amorphous SiO2 with 4.1 OH per nm², reaction O-Si(OEt)3* + H2O → O-Si(OH)(OEt)2* + EtOH (co-reactant's ligand exchange; following O-H* + Si(OEt)4 → O-Si(OEt)3* + EtOH; the grafted Si is bonded to one O of the surface), 1.45 nm² cell / r2SCAN+rVV10 (remark: one patch of a glass that a learned potential made) / Bader charge of the reacting Si atom at the transition state: 3.33 e